Calculated properties

compound; symmetry; system; functional; electron affinity [eV]
(100) YHOSe surface; P2₁/m; 5.1 Å thick film; r2SCAN; 2.7
(010) Zr₂TiGeO₈ surface; Cmmm; 10.0 Å thick film; HSE06; 5.3
CeNbO4; C2/c; (010) surface, 5.6 Å film; r2SCAN; 3.7
MgTeMoO₆; P2₁2₁2; two-dimensional (2D) nanosheet, 1-layer-thick film; r2SCAN; 4.7